{"formula": "non-crystalline Al2O3 layer over a non-crystalline SiO2 underlayer", "case": "O atom (bonded to 3 Al at 1.78 to 1.80 Å; 2.3 Å from the defect's centre; 2.8 Å into the amorphous Al2O3 from the interface) at an O vacancy (charge +1; spin moment 1 μB; 2.6 Å into the amorphous Al2O3 from the interface) in a stack", "xc": "PBEsol ΔSCF on HSE06 geometries", "remark": "atoms' shifts narrowly missed their lab check; one small model of the interface; the mean of any spin-split line; not converged with the cell's size", "O 1s core-level shift with respect to the mean binding energy in the interior of a-Al2O3 without the defect [eV]": 1.25}
{"formula": "metal-insulator-metal stack (monoclinic HfO2(001), Ti3AlC(001) electrodes)", "case": "O atom (bonded to 1 Al at 1.90 Å and 2 Hf at 2.00 to 2.12 Å; 2.7 Å from the defect's centre; 1.9 Å into the monoclinic HfO2(001) from the electrode's outer plane) at a Ti vacancy (in the electrode's outer plane) in a stack", "xc": "r²SCAN ΔSCF", "remark": "atoms' shifts narrowly missed their lab check; one small model of the interface; atoms move off their sites; the stack's own moments are left out; the shift's zero is unsure by a few tenths of an eV", "O 1s XPS chemical shift relative to the average binding energy 3–5.5 Å from the metal electrode in defect-free monoclinic HfO2(001) [eV]": -0.44}
{"formula": "amorphous In-Ga-Zn oxide (In:Ga:Zn = 4:1:1)", "case": "O atom (of a hydroxyl; neighbours In at 2.20 Å (which has 6 O), In at 2.32 Å (6 O); H at 0.980 Å; 0.98 Å from the defect) at interstitial H (charge -1; as a hydroxyl; nearest metals In at 2.5 Å, In at 2.7 Å, In at 2.8 Å, In at 3.2 Å and In at 3.3 Å)", "xc": "r²SCAN ΔSCF", "remark": "a learned potential made the glass; metals trap two of the electrons, and in HSE06 such forms are almost never as stable as charge +1; includes a lasting rearrangement of the glass; without the cell's charged background, about 0.2 eV higher per unit of positive charge", "EB(O 1s) − ⟨EB(O 1s, defect-free film)⟩ [eV]": 0.50}
{"formula": "amorphous indium gallium zinc oxide with an atomic ratio of In:Ga:Zn = 3:1:2", "case": "O atom (neighbours Ga at 1.86 Å (which has 4 O), Ga at 1.89 Å (4 O), Ga at 1.98 Å (3 O); 3.29 Å from the defect) at an O vacancy (charge 0; the missing O was bonded to 2 In, 1 Ga and 1 Zn; nearest metals In at 1.7 Å, Ga at 1.8 Å, In at 2.7 Å, Zn at 2.7 Å and Ga at 3.6 Å)", "xc": "LAK ΔSCF on r²SCAN geometries", "remark": "not checked against measurements; a learned potential made the glass", "EB(O 1s) − ⟨EB(O 1s, defect-free film)⟩ [eV]": 0.72}
{"formula": "amorphous HfO2 on amorphous InGa3Zn2O8", "case": "O atom (bonded to 1 H at 1.00 Å, 1 Ga at 1.81 Å and 1 In at 2.16 Å; bonded to the added H; 3.6 Å into the amorphous InGa3Zn2O8 from the interface) at N on O's site with added H (charge 0; 4.9 Å into the amorphous InGa3Zn2O8 from the interface) in a stack", "xc": "r²SCAN ΔSCF on HSE06 geometries", "remark": "atoms' shifts narrowly missed their lab check; one small model of the interface; includes a wider rearrangement of the stack", "O 1s core-level shift with respect to the mean binding energy in the interior of a-InGa3Zn2O8 without the defect [eV]": 0.59}
{"formula": "bare hexagonal La2O3(0001)", "case": "O atom (in CHO2; bonded to C, and to La of the surface; accepting an H bond from O) of reacted HCOOH (split into CHO2 (on La) and H (on O)), coverage 0.83 per nm²", "xc": "r²SCAN ΔSCF on r²SCAN+rVV10 geometries", "remark": "its lab check passed, but had no case like this; the substrate's O line converged slowly; other products may be lower; a little less sure, as it converged slowly", "O 1s core-level shift with respect to the substrate line [eV]": 3.26, "final-state (screening) contribution to the O 1s binding energy shift from the substrate line [eV]": 1.64}
{"formula": "amorphous oxide of In and Ga in the atomic ratio 1:5", "case": "O atom (neighbours Ga at 1.81 Å (which has 4 O), Ga at 2.01 Å (6 O), In at 2.22 Å (3 O); 3.68 Å from the defect) at an O vacancy holding one H (charge -1; as H on metal; the missing O was bonded to 1 In and 2 Ga; nearest metals Ga at 1.6 Å, Ga at 2.0 Å, In at 2.2 Å, Ga at 3.3 Å and Ga at 3.3 Å)", "xc": "HSE06 ΔSCF on r²SCAN geometries", "remark": "not checked against measurements; a learned potential made the glass; metals trap two of the electrons, and in HSE06 such forms are almost never as stable as charge +1; without the cell's charged background, about 0.2 eV higher per unit of positive charge", "EB(O 1s) − ⟨EB(O 1s, defect-free film)⟩ [eV]": -0.77}
{"formula": "amorphous oxide of In and Zn in the atomic ratio 5:1", "case": "O atom (of a hydroxyl; neighbours In at 2.14 Å (which has 4 O), In at 2.20 Å (5 O), In at 2.58 Å (6 O); H at 1.002 Å; 1.0 Å from the defect) at an O vacancy holding two H (charge +2; as one H on metal and a hydroxyl; the missing O was bonded to 3 In; nearest metals In at 1.9 Å, In at 2.2 Å, In at 2.7 Å, In at 3.1 Å and In at 3.3 Å)", "xc": "HSE06 ΔSCF on r²SCAN geometries", "remark": "a learned potential made the glass; without the cell's charged background, about 0.2 eV higher per unit of positive charge", "EB(O 1s) − ⟨EB(O 1s, defect-free film)⟩ [eV]": 1.32}
{"formula": "SiO2 on Si0.75Ge0.25(110) biaxially strained to the Si lattice constant", "case": "O atom (bonded to 2 Si at 1.62 to 1.66 Å with an angle of 142°; 3.3 Å from the defect's centre; 0.9 Å into the amorphous SiO2 from the interface) at a Si dangling bond (backed by three Si, a centre of the Pb family) (charge 0; spin moment 1 μB; 0.8 Å into the Si0.75Ge0.25 from the interface) in a stack", "xc": "r²SCAN ΔSCF on HSE06 geometries", "remark": "atoms' shifts narrowly missed their lab check; one small model of the interface; the mean of any spin-split line", "O 1s core-level shift with respect to the mean binding energy in the interior of a-SiO2 without the defect [eV]": -0.91}
{"formula": "amorphous In-Zn oxide (In:Zn = 2:1)", "case": "O atom (of a hydroxyl; neighbours Zn at 2.09 Å (which has 3 O), In at 2.33 Å (6 O), In at 2.35 Å (6 O); H at 0.982 Å; 0.98 Å from the defect) at interstitial H (charge -1; as a hydroxyl; nearest metals Zn at 2.4 Å, Zn at 2.6 Å, In at 2.7 Å, In at 2.8 Å and In at 2.8 Å)", "xc": "HSE06 ΔSCF on r²SCAN geometries", "remark": "a learned potential made the glass; it may ionize in a larger cell; metals trap two of the electrons, and in HSE06 such forms are almost never as stable as charge +1; without the cell's charged background, about 0.2 eV higher per unit of positive charge", "EB(O 1s) − ⟨EB(O 1s, defect-free film)⟩ [eV]": 1.53}
{"formula": "amorphous HfO2 on amorphous InGaZn4O7", "case": "O atom (bonded to 1 Ga at 1.88 Å, 1 In at 2.13 Å and 1 Hf at 2.15 Å; bonded to the added Hf; 3.3 Å into the amorphous InGaZn4O7 from the interface) at Hf on Zn's site with added H (charge +3; 3.5 Å into the amorphous InGaZn4O7 from the interface) in a stack", "xc": "HSE06 ΔSCF", "remark": "atoms' shifts narrowly missed their lab check; one small model of the interface; includes a wider rearrangement of the stack", "ΔEB(O 1s) relative to the same atom in the defect-free system [eV]": 0.47}
{"formula": "amorphous In-Zn oxide (In:Zn = 1:1)", "case": "O atom (of a hydroxyl; neighbours In at 2.12 Å (which has 6 O), In at 2.18 Å (6 O); H at 1.007 Å; 1.01 Å from the defect) at interstitial H (charge -1; as a hydroxyl; nearest metals In at 2.5 Å, In at 2.7 Å, In at 2.8 Å, In at 2.8 Å and In at 3.1 Å)", "xc": "r²SCAN ΔSCF", "remark": "a learned potential made the glass; it may ionize in a larger cell; metals trap two of the electrons, and in HSE06 such forms are almost never as stable as charge +1; without the cell's charged background, about 0.2 eV higher per unit of positive charge", "EB(O 1s) − ⟨EB(O 1s, defect-free film)⟩ [eV]": 1.02}
{"formula": "rock salt magnesium oxide", "case": "Mg-site Cd, charge 0, atom: O with 5 Mg at 2.01 to 2.13 Å and 1 Cd at 2.23 Å, 2.2 Å from the defect", "xc": "HSE06 ΔSCF on r²SCAN geometries", "remark": "such values missed their lab check", "change in oxygen 1s binding energy from its perfect-crystal value [eV]": -0.10}
{"formula": "amorphous oxide of Ga and Zn in the atomic ratio 1:5", "case": "O atom (neighbours Zn at 1.90 Å (which has 4 O), Zn at 1.91 Å (3 O), Zn at 1.94 Å (4 O), Zn at 2.07 Å (4 O); 3.23 Å from the defect) at an O vacancy holding two H (charge 0; as two H on metals; the missing O was bonded to 1 Ga and 3 Zn; nearest metals Ga at 1.8 Å, Zn at 2.0 Å, Zn at 2.7 Å, Zn at 2.8 Å and Zn at 3.1 Å)", "xc": "r²SCAN ΔSCF", "remark": "not checked against measurements; a learned potential made the glass", "EB(O 1s) − ⟨EB(O 1s, defect-free film)⟩ [eV]": 0.02}
{"formula": "monoclinic gallium oxide", "case": "In-Zn pair (In(Ga)–Zn(Ga)), charge -1, on the Ga site with 6 O at 1.94 to 2.07 Å, atom: O with 2 Ga at 1.84 to 2.01 Å, 1 In at 2.12 Å and 1 Zn at 2.21 Å, 2.1 Å from the defect", "xc": "PBEsol ΔSCF on r²SCAN geometries", "remark": "such values missed their lab check", "O 1s core-level shift relative to the same site in the perfect crystal [eV]": -0.76, "O 1s binding energy minus its site-averaged value in the defect-free lattice [eV]": -0.65}
{"formula": "amorphous HfO2 with 6.7 F atoms/nm²", "case": "O atom (bonded to Mo, and to Hf of the surface; one of 2 alike) of intact adsorbed MoO2Cl2, coverage 0.84 per nm²", "xc": "r²SCAN ΔSCF on r²SCAN+rVV10 geometries", "remark": "not checked against measurements; one small patch, and a learned potential made the glass; the surface is metastable, as it has a lower form; at best metastable, as a reacted form is lower; less sure, as electrons probably drifted into a level that the hole pulls down", "ΔBE(O 1s) vs. O bonded to Mo in MoO2Cl2(g) [eV]": -0.23, "final-state relaxation contribution to the O 1s chemical shift from oxygen bonded to molybdenum in the free MoO2Cl2 molecule [eV]": -1.45}
{"formula": "hydroxylated α-cristobalite SiO2(101) (single silanols, 4.9 OH/nm²)", "case": "O atom (in a molecule with no bond to the surface; bonded to B and C; accepting an H bond from O; one of 3 alike) of intact adsorbed B(OMe)3, coverage 0.61 per nm²", "xc": "r²SCAN ΔSCF on r²SCAN+rVV10 geometries", "remark": "not checked against measurements", "core-level O 1s binding-energy shift (relative to O bonded to B and C in gaseous B(OMe)3) [eV]": 0.71, "initial-state part of the O 1s shift (relative to O bonded to B and C in gaseous B(OMe)3) [eV]": 1.52, "final-state (screening) part of the O 1s shift (relative to O bonded to B and C in gaseous B(OMe)3) [eV]": -0.81}
{"formula": "SiO2 on Si(110)", "case": "O atom (bonded to 2 Si at 1.61 to 1.63 Å with an angle of 160°; 3.5 Å from the defect's centre; 2.8 Å into the amorphous SiO2 from the interface) at a Si dangling bond (backed by two O and one Si) with added SH (charge 0; 2.1 Å into the amorphous SiO2 from the interface) in a stack", "xc": "r²SCAN ΔSCF on HSE06 geometries", "remark": "atoms' shifts narrowly missed their lab check; one small model of the interface", "O 1s core-level shift with respect to the mean binding energy in the interior of a-SiO2 without the defect [eV]": -0.04}
{"formula": "amorphous Ta2O5 between TiN(001) electrodes with 5.2 more O per nm²", "case": "O atom (bonded to 1 Ti at 1.84 Å and 1 Ta at 1.92 Å with an angle of 153°; 3.5 Å from the defect's centre; 2.0 Å into the amorphous Ta2O5 from the electrode's outer plane) at interstitial H (2.4 Å into the amorphous Ta2O5 from the electrode's outer plane) in a stack", "xc": "r²SCAN ΔSCF", "remark": "atoms' shifts narrowly missed their lab check; one small model of the interface; the shift's zero is unsure by a few tenths of an eV", "O 1s binding energy minus its average over sites 3 to 5.5 Å from the metal in amorphous Ta2O5 without the defect [eV]": -0.38}
{"formula": "layer of (001)-oriented m-HfO2 with an amorphous SiO2 underlayer", "case": "O atom (bonded to 2 Hf at 1.90 to 1.92 Å with an angle of 141°; 2.7 Å from the defect's centre; 0.7 Å into the monoclinic HfO2 from the interface) at an O vacancy (charge 0; 3.4 Å into the monoclinic HfO2 from the interface) in a stack", "xc": "HSE06 ΔSCF", "remark": "atoms' shifts narrowly missed their lab check; one small model of the interface", "ΔEB(O 1s) relative to the same atom in the defect-free system [eV]": -0.04}
{"formula": "alpha-alumina", "case": "Ga-Ge pair (Ga(Al)–Ge(Al)), charge +1, atom: O with 2 Al at 1.87 to 1.89 Å, 1 Ge at 1.95 Å and 1 Ga at 2.10 Å, 2.0 Å from the defect", "xc": "r²SCAN ΔSCF", "remark": "such values missed their lab check", "change in oxygen 1s binding energy from its perfect-crystal value [eV]": 0.59, "initial-state contribution to the O 1s core-level shift relative to the perfect crystal [eV]": 1.01, "final-state relaxation contribution to the O 1s BE shift from the perfect-lattice value [eV]": -0.42}
{"formula": "HZO (HfZrO4)", "sg": "#7", "case": "Ta-vacancy pair (Ta(Hf)–V(Zr)), polar orthorhombic phase, Hf and Zr in alternate (001) planes, charge -3, atom: O with 1 Hf at 1.97 Å and 1 Zr at 1.97 Å, 2.2 Å from the defect", "xc": "PBEsol ΔSCF on r²SCAN geometries", "remark": "such values missed their lab check", "O 1s core-level shift relative to the same site in the perfect crystal [eV]": -1.23, "O 1s binding energy minus its site-averaged value in the defect-free lattice [eV]": -1.45}
{"formula": "amorphous In-Ga-Zn oxide (In:Ga:Zn = 2:1:3)", "case": "O atom (of a hydroxyl; neighbours Ga at 1.94 Å (which has 4 O), Zn at 2.03 Å (4 O), Zn at 2.28 Å (5 O); H at 0.986 Å; 0.99 Å from the defect) at interstitial H (charge -1; as a hydroxyl; nearest metals Zn at 2.4 Å, Ga at 2.4 Å, Zn at 2.4 Å, Zn at 2.7 Å and Ga at 3.1 Å)", "xc": "r²SCAN ΔSCF", "remark": "a learned potential made the glass; it may ionize in a larger cell; metals trap two of the electrons, and in HSE06 such forms are almost never as stable as charge +1; without the cell's charged background, about 0.2 eV higher per unit of positive charge", "EB(O 1s) − ⟨EB(O 1s, defect-free film)⟩ [eV]": 1.88}
{"formula": "cubic Y2O3", "sg": "Ia-3", "case": "Zr on Y's site next to interstitial O, charge +1, on the Y site with 6 O at 2.25 to 2.33 Å, atom: O with 1 O at 1.48 Å, 1 Zr at 2.14 Å and 2 Y at 2.28 to 2.45 Å, part of the defect", "xc": "r²SCAN ΔSCF", "remark": "such values missed their lab check", "change in oxygen 1s binding energy from its perfect-crystal value [eV]": 3.24, "initial-state contribution to the O 1s core-level shift relative to the perfect crystal [eV]": 3.06, "final-state relaxation contribution to the O 1s BE shift from the perfect-lattice value [eV]": 0.18}